DD-PBE0 on HSE06 geometries run on wurtzite aluminium nitride (space group P6₃mc), complex of a substitutional S impurity at the N site and a missing Al atom, charge -1, spin 1/2, about C1 symmetry, nucleus: N with 4 Al at 1.88 to 1.90 Å, 2.89 Å from the atom with the most spin, the higher in isotropic coupling's size of 2 such finished: isotropic ¹⁴N hyperfine coupling a = 4.14 MHz, axial ¹⁴N hyperfine coupling b (A∥ = a + 2b) = 2.29 MHz, quadrupole coupling eQVzz/h of ¹⁴N = 0.11 MHz, net spin on the atom (in its Voronoi cell) = 0.038 electrons
r2SCAN on HSE06 geometries run on wurtzite gallium mononitride (space group P6₃mc), complex of a substitutional Cd impurity at the Ga site and a substitutional Zn impurity at the Ga site, charge -1, spin 1/2, about C1 symmetry, nucleus: N with 3 Ga at 1.92 to 1.93 Å and 1 Zn at 2.02 Å, 3.07 Å from the atom with the most spin (remark: in a test radical the isotropic part was over 25% off the all-electron value) finished: isotropic ¹⁴N hyperfine coupling a = 14.5 MHz, axial ¹⁴N hyperfine coupling b (A∥ = a + 2b) = 6.57 MHz